Simulation summary

palladium silicide (P-62m), rhenium impurity atoms dissolved, chemical-potential range limited by precipitation of the pure elements or by vacancies forming spontaneously, without other compounds as competing phases; RPBE on r2SCAN geometries (remark: the same calculation in r2SCAN missed its lab check); activation energy for Pd-vacancy-mediated diffusion at equilibrium under Pd-rich conditions, referenced to the most stable site 2.71 eV; equilibrium activation energy Q for diffusion via Pd vacancies in the Si-rich limit, measured from its lowest-energy site 1.65 eV